First-principles data

According to DFT (PBE), KO2Y [R-3m] has a lattice constant a of 3.479 Å, a lattice constant c of 18.77 Å, a density of 4.051 g/cm³ and a mean distance to the nearest neighbour of 2.442 Å. Experiment gives KO2Y (R-3m) a = 3.47, c = 18.6 Å (α-NaFeO2 type). At the DFT (PBEsol) level, Co3GeNb3Si2Sn [Pm] shows a mean distance from the Nb site to its first shell of neighbours of 2.764 Å. According to PET-OMat-S (machine-learned potential), Nd2O7V2 [Fd-3m] (under biaxial strain of +1.5% in the (001) plane) has a volume of 12.8 Å³ per atom. At the SevenNet-0 (machine-learned potential) level, La3ScO6 [P3m1] shows a lowest optical phonon at the zone centre (negative if imaginary) of -36.00 cm⁻¹.